| compound | system | functional | remark | result |
|---|---|---|---|---|
| gaseous SiH(NCO) | name: hydrido(isocyanato)silicon | ωB97M-V//ωB97X-D3(BJ) | - | Si 3p contribution to the orbital occupied by the extra electron at the optimized anion geometry 91 %; RMS radius of the excess-electron orbital in the relaxed anion 2.1 angstrom |
| gaseous SiF | name: fluorosilylidyne radical | ωB97M-V//ωB97X-D3(BJ) | - | Si 3p contribution to the orbital occupied by the extra electron at the optimized anion geometry 93 %; F 2p contribution to the orbital occupied by the extra electron at the optimized anion geometry 5 %; RMS radius of the excess-electron orbital in the relaxed anion 2.1 angstrom |
| gaseous SiHMe2 | name: hydridodimethylsilicon | ωB97M-V//ωB97X-D3(BJ) | - | Si 3p contribution to the orbital occupied by the extra electron at the optimized anion geometry 65 %; Si 3s contribution to the orbital occupied by the extra electron at the optimized anion geometry 19 %; H 1s contribution to the orbital occupied by the extra electron at the optimized anion geometry 8 %; C 2p contribution to the orbital occupied by the extra electron at the optimized anion geometry 4 %; RMS radius of the excess-electron orbital in the relaxed anion 1.9 angstrom |
| gaseous Co(SiCl3)(CO)4 | name: tetracarbonyl(trichlorosilyl)cobalt | ωB97M-V//ωB97X-D3(BJ) | - | Si 3p contribution to the orbital occupied by the extra electron at the optimized anion geometry 4 %; excess-electron MO fraction outside the free atoms' occupied AO shells (optimized anion) 4 %; RMS radius of the excess-electron orbital in the relaxed anion 2.1 angstrom |
| gaseous SiCl(OEt) | name: chloro(ethoxo)silicon | ωB97M-V//ωB97X-D3(BJ) | - | Si 3p contribution to the orbital occupied by the extra electron at the optimized anion geometry 86 %; Cl 3p contribution to the orbital occupied by the extra electron at the optimized anion geometry 5 %; excess-electron MO fraction outside the free atoms' occupied AO shells (optimized anion) 4 %; RMS radius of the excess-electron orbital in the relaxed anion 2.1 angstrom |
| gaseous SiHFClBr | name: bromochlorofluorosilane | ωB97M-V//ωB97X-D3(BJ) | - | Si 3p contribution to the orbital occupied by the extra electron at the optimized anion geometry 32 %; Si 3s contribution to the orbital occupied by the extra electron at the optimized anion geometry 23 %; Br 4p contribution to the orbital occupied by the extra electron at the optimized anion geometry 20 %; Cl 3p contribution to the orbital occupied by the extra electron at the optimized anion geometry 14 %; excess-electron MO fraction outside the free atoms' occupied AO shells (optimized anion) 4 %; RMS radius of the excess-electron orbital in the relaxed anion 2.1 angstrom |
| gaseous SiMe2F | name: fluorodimethylsilicon | ωB97M-V//ωB97X-D3(BJ) | - | Si 3p contribution to the orbital occupied by the extra electron at the optimized anion geometry 51 %; Si 3s contribution to the orbital occupied by the extra electron at the optimized anion geometry 23 %; C 2p contribution to the orbital occupied by the extra electron at the optimized anion geometry 7 %; H 1s contribution to the orbital occupied by the extra electron at the optimized anion geometry 7 %; F 2p contribution to the orbital occupied by the extra electron at the optimized anion geometry 5 %; excess-electron MO fraction outside the free atoms' occupied AO shells (optimized anion) 5 % |
| gaseous SiH2(NMe2) | name: (dimethylamido)dihydridosilicon | ωB97M-V//ωB97X-D3(BJ) | - | Si 3p contribution to the orbital occupied by the extra electron at the optimized anion geometry 68 %; Si 3s contribution to the orbital occupied by the extra electron at the optimized anion geometry 19 %; H 1s contribution to the orbital occupied by the extra electron at the optimized anion geometry 8 %; RMS radius of the excess-electron orbital in the relaxed anion 1.8 angstrom |
| gaseous SiCl2(OMe) | name: dichloro(methoxo)silicon | ωB97M-V//ωB97X-D3(BJ) | - | Si 3p contribution to the orbital occupied by the extra electron at the optimized anion geometry 33 %; Si 3s contribution to the orbital occupied by the extra electron at the optimized anion geometry 33 %; Cl 3p contribution to the orbital occupied by the extra electron at the optimized anion geometry 27 %; RMS radius of the excess-electron orbital in the relaxed anion 1.9 angstrom |
| gaseous P(SiH3)3 | name: tris(silyl)phosphine | ωB97M-V//ωB97X-D3(BJ) | the ion is at best metastable | Si 3p contribution to the orbital occupied by the extra electron at the optimized anion geometry 39 %; P 3p contribution to the orbital occupied by the extra electron at the optimized anion geometry 31 %; Si 3s contribution to the orbital occupied by the extra electron at the optimized anion geometry 14 %; H 1s contribution to the orbital occupied by the extra electron at the optimized anion geometry 10 %; RMS radius of the excess-electron orbital in the relaxed anion 2.4 angstrom |
| gaseous Si2H3 | name: disilenyl radical | ωB97M-V//ωB97X-D3(BJ) | - | Si 3p contribution to the orbital occupied by the extra electron at the optimized anion geometry 98 %; RMS radius of the excess-electron orbital in the relaxed anion 2.0 angstrom |
| gaseous Si(NMe2)2(OEt) | name: bis(dimethylamido)(ethoxo)silicon | ωB97M-V//ωB97X-D3(BJ) | - | Si 3p contribution to the orbital occupied by the extra electron at the optimized anion geometry 39 %; Si 3s contribution to the orbital occupied by the extra electron at the optimized anion geometry 22 %; N 2p contribution to the orbital occupied by the extra electron at the optimized anion geometry 21 %; H 1s contribution to the orbital occupied by the extra electron at the optimized anion geometry 5 %; O 2p contribution to the orbital occupied by the extra electron at the optimized anion geometry 5 %; RMS radius of the excess-electron orbital in the relaxed anion 2.0 angstrom |
| gaseous SiH(SiH3)2 | name: hydridobis(silyl)silicon | ωB97M-V//ωB97X-D3(BJ) | - | Si 3p contribution to the orbital occupied by the extra electron at the optimized anion geometry 69 %; Si 3s contribution to the orbital occupied by the extra electron at the optimized anion geometry 19 %; H 1s contribution to the orbital occupied by the extra electron at the optimized anion geometry 10 %; RMS radius of the excess-electron orbital in the relaxed anion 2.0 angstrom |
| gaseous SiH2FCl | name: chlorofluorosilane | ωB97M-V//ωB97X-D3(BJ) | the ion is at best metastable | Si 3p contribution to the orbital occupied by the extra electron at the optimized anion geometry 52 %; Si 3s contribution to the orbital occupied by the extra electron at the optimized anion geometry 18 %; Cl 3p contribution to the orbital occupied by the extra electron at the optimized anion geometry 16 %; F 2p contribution to the orbital occupied by the extra electron at the optimized anion geometry 7 %; RMS radius of the excess-electron orbital in the relaxed anion 1.9 angstrom |
| gaseous SiHI2 | name: diiodosilyl radical | ωB97M-V//ωB97X-D3(BJ) | - | Si 3p contribution to the orbital occupied by the extra electron at the optimized anion geometry 37 %; I 5p contribution to the orbital occupied by the extra electron at the optimized anion geometry 34 %; Si 3s contribution to the orbital occupied by the extra electron at the optimized anion geometry 21 %; H 1s contribution to the orbital occupied by the extra electron at the optimized anion geometry 6 %; RMS radius of the excess-electron orbital in the relaxed anion 2.2 angstrom |
| gaseous SiH3 | name: silyl radical | ωB97M-V//ωB97X-D3(BJ) | - | Si 3p contribution to the orbital occupied by the extra electron at the optimized anion geometry 74 %; Si 3s contribution to the orbital occupied by the extra electron at the optimized anion geometry 18 %; H 1s contribution to the orbital occupied by the extra electron at the optimized anion geometry 7 %; RMS radius of the excess-electron orbital in the relaxed anion 1.8 angstrom |
| gaseous Si(iPr)Cl2 | name: dichloro(isopropyl)silicon | ωB97M-V//ωB97X-D3(BJ) | - | Si 3p contribution to the orbital occupied by the extra electron at the optimized anion geometry 42 %; Si 3s contribution to the orbital occupied by the extra electron at the optimized anion geometry 23 %; Cl 3p contribution to the orbital occupied by the extra electron at the optimized anion geometry 16 %; C 2p contribution to the orbital occupied by the extra electron at the optimized anion geometry 11 %; RMS radius of the excess-electron orbital in the relaxed anion 2.0 angstrom |
| gaseous Si(NHtBu) | name: (tert-butylamido)silicon | ωB97M-V//ωB97X-D3(BJ) | a ground state's spin is unsure; the ion is at best metastable | Si 3p contribution to the orbital occupied by the extra electron at the optimized anion geometry 84 %; N 2p contribution to the orbital occupied by the extra electron at the optimized anion geometry 10 %; excess-electron MO fraction outside the free atoms' occupied AO shells (optimized anion) 5 %; RMS radius of the excess-electron orbital in the relaxed anion 2.3 angstrom |
| gaseous SiPh | name: phenylsilicon | ωB97M-V//ωB97X-D3(BJ) | - | Si 3p contribution to the orbital occupied by the extra electron at the optimized anion geometry 79 %; C 2p contribution to the orbital occupied by the extra electron at the optimized anion geometry 20 %; RMS radius of the excess-electron orbital in the relaxed anion 2.4 angstrom |
| gaseous SiH2FBr | name: bromofluorosilane | ωB97M-V//ωB97X-D3(BJ) | - | Si 3p contribution to the orbital occupied by the extra electron at the optimized anion geometry 49 %; Br 4p contribution to the orbital occupied by the extra electron at the optimized anion geometry 20 %; Si 3s contribution to the orbital occupied by the extra electron at the optimized anion geometry 18 %; F 2p contribution to the orbital occupied by the extra electron at the optimized anion geometry 7 %; RMS radius of the excess-electron orbital in the relaxed anion 1.9 angstrom |
| gaseous SiMe2Et | name: ethyldimethylsilicon | ωB97M-V//ωB97X-D3(BJ) | - | Si 3p contribution to the orbital occupied by the extra electron at the optimized anion geometry 60 %; Si 3s contribution to the orbital occupied by the extra electron at the optimized anion geometry 18 %; H 1s contribution to the orbital occupied by the extra electron at the optimized anion geometry 9 %; C 2p contribution to the orbital occupied by the extra electron at the optimized anion geometry 6 %; excess-electron MO fraction outside the free atoms' occupied AO shells (optimized anion) 4 %; RMS radius of the excess-electron orbital in the relaxed anion 2.0 angstrom |
| gaseous Zn(SiMe3)2 | name: bis(trimethylsilyl)zinc | ωB97M-V//ωB97X-D3(BJ) | - | Si 3p contribution to the orbital occupied by the extra electron at the optimized anion geometry 22 %; Zn 4s contribution to the orbital occupied by the extra electron at the optimized anion geometry 21 %; Si 3s contribution to the orbital occupied by the extra electron at the optimized anion geometry 7 %; C 2p contribution to the orbital occupied by the extra electron at the optimized anion geometry 4 %; excess-electron MO fraction outside the free atoms' occupied AO shells (optimized anion) 41 %; RMS radius of the excess-electron orbital in the relaxed anion 2.6 angstrom |
| gaseous Si(vinyl) | name: vinylsilicon | ωB97M-V//ωB97X-D3(BJ) | - | Si 3p contribution to the orbital occupied by the extra electron at the optimized anion geometry 96 %; RMS radius of the excess-electron orbital in the relaxed anion 2.0 angstrom |